Simulation summary

Ge3Si2 (space group R3m), -1.6% biaxial strain in the (0001) plane; DFT-LDA; hole effective mass (harmonic mean over directions) 0.089 m0
SrCaSi (space group Pnma), +2% (001) biaxial strain, out-of-plane dimension fixed; DFT (PBEsol); computed bandgap energy 0.4 eV
L21 FeCo2In, under biaxial strain of +1.5% in the (001) plane; DFT (PBE) (remark: doubtful); density of states within about 0.2 eV of the Fermi energy 0.419 states/eV per atom; spin polarisation near the Fermi level 0.65 %
wadsleyite (magnesium orthosilicate) (space group Imma); DFT (PBEsol) (remark: doubtful); hole effective mass (harmonic mean over directions) 2.268 m0